r²SCAN+rVV10 predicts that a (010)-oriented Cs₄RuO₄ surface (C2/m, no. 12) (13.2 Å thick) (remark: doubtful: it includes the strain energy of another functional's geometry) has a surface energy γ of 0.55 J m⁻².

PBEsol+DMFT predicts that a (0001)-oriented V₃Ru₂Fe₂ surface (R3̄m, no. 166) (11.8 Å thick) has a theoretical band gap of 0.00 eV.

r²SCAN+rVV10 gives an isolated sheet of MnS₂ (P3̄m1, no. 164) (1L nanosheet) a cleaving energy of 0.31 J m⁻².

r²SCAN+SOC gives a (100)-oriented HfTa₂Nb₂C₅ surface (C2/m, no. 12) (10.6 Å thick) a theoretical band gap of 0.00 eV.

optB86b-vdW predicts that a (101̄1)-oriented HfCu₂ surface (P6/mmm, no. 191) (11.2 Å thick) has an average DOS within approximately ±0.2 eV of the Fermi level of 0.670 states/eV per atom.

HSE06 predicts that Pb at the Fe position (Pb_Fe) in FeSn₂ (Fmmm, no. 69) (sublattice concentration 1/12) has an average DOS within approximately ±0.4 eV of the Fermi level of 0.393 states/eV per atom, a spin polarisation near the Fermi level of 1.10 %, a net spin magnetisation per cell of 2.313 μB and a maximum local spin moment of 3.138 μB.

PBEsol predicts that Li at the Ni position (Li_Ni) in Mg₂NiAu₄ (I4/mmm, no. 139) (sublattice concentration 1/4) has an average DOS within approximately ±0.4 eV of the Fermi level of 0.332 states/eV per atom.

PBEsol gives a (100) film of MgY4In3 (about 10 Å thick ({110} on the underlying cubic axes), with Hg for the outermost In) a mean nearest-neighbour distance of 3.135 Å, a vertical distance between the top and bottom atoms of 8.232 Å and a dNN between a substituted site and the rest of the film of 3.071 Å.

PBEsol gives In2SnGeO7 (Cm) a ΔEf of -1.65 eV atom⁻¹.

r2SCAN gives a (100)-oriented Hf₅C₄N surface (C2/m, no. 12) (14.1 Å thick) an average DOS within approximately ±0.2 eV of the Fermi level of 0.307 states/eV per atom.

HSE06+D3(BJ) predicts that an isolated sheet of WSTe (Imm2, no. 44) (1L nanosheet) has a me* of 0.36 mₑ.

HSE06 predicts that a (110) film of Sc3GaO (about 13 Å thick (on the ordered crystal's own axes), with Bi for the outermost Sc) has a theoretical band gap of 0.00 eV.

MGGAC predicts that a (110)-oriented FeB-type TiSi surface (9.5 Å thick) has an average DOS within approximately ±0.2 eV of the Fermi level of 0.483 states/eV per atom.

rMS-RPBEl predicts that a neutral Zr-on-Ga antisite in ZrRuCoGa (F-43m) (32-atom cell, from the pure elements) (remark: doubtful: it includes the strain energy of another functional's geometry) has a formation energy of 1.00 eV.

TASK predicts that the (110) surface of Mg2NF (I41/amd) (8.9 Å film) has an ionization potential (IP) of 3.58 eV.

HSE12+SOC predicts that a (110)-oriented ZrPtPdIn surface (F4̄3m, no. 216) (4.6 Å thick) has a work function Φ of 4.11 eV.

MS-B86bl gives a sheet of W2ReS3Se3 (Cm) (2 layers) an average DOS within approximately ±0.2 eV of the Fermi level of 0.497 states/eV per atom.

rVV10 predicts that W₂MoReS₈ (Imm2, no. 44) (remark: doubtful: the average over energy may be far from the value at the Fermi level itself, and can even change the other way) has an average DOS within approximately ±0.4 eV of the Fermi level of 0.263 states/eV per atom.

PBEsol predicts that NbMn₄P₂ (P4₂/mnm, no. 136) has an average DOS within approximately ±0.4 eV of the Fermi level of 0.956 states/eV per atom.

r²SCAN+SOC predicts that neutral interstitial Sc (Scᵢ) in Sc₂ZrGaN (P4/mmm, no. 123) (simulation box of 40 atoms) has an average DOS within approximately ±0.4 eV of the Fermi level of 0.558 states/eV per atom.

PBEsol predicts that Cd substituting for Pd in PdAl (P213) (1 in 32) has an average DOS within approximately ±0.4 eV of the Fermi level of 0.200 states/eV per atom.

PET-OMat-S (machine-learned potential) predicts that Sc₃Ir₂Co (Cmmm, no. 65) has a V/N of 16.4 Å³ per atom.

PET-MAD-S 1.6+D3(BJ) (machine-learned potential) gives Rb₂PdCl₃I (Amm2, no. 38) a V/N of 33.5 Å³ per atom.

r²SCAN+D3(BJ)-ATM predicts that a (010)-oriented K₂AuAgO₄ surface (Amm2, no. 38) (6.4 Å thick) has a conduction band minimum below the vacuum level of 3.80 eV.